DFT results

DFT-HSE06 predicts that a substitutional Sc impurity at the Hf site in monoclinic hafnia (P2_1/c, #14) (charge +1, spin 1, about C1 symmetry, nucleus: O with 3 Hf at 2.04 to 2.21 Å, 2.64 Å from the atom with the most spin) (remark: a lower, rearranged state exists) has a site-projected net spin of p character (PAW sphere) of 0.071 electrons.

DFT-HSE06 predicts that a substitutional Sn impurity at the Si site next to a substitutional Al impurity at the Si site in low quartz (silica) (charge +1, spin 1, about C1 symmetry, nucleus: O with 1 Al at 1.81 Å and 1 Sn at 2.05 Å, with the most spin) (remark: HSE06, which gave the structure, may spread the hole too far) has a site-projected net spin of p character (PAW sphere) of 0.700 electrons.